compound & space group & method & Debye temperature from elastic wave velocities [K] \\
\hline
Zr4NbC3N2 & Imm2 & PET-MAD-S 1.6 (machine-learned potential) & 676.5 \\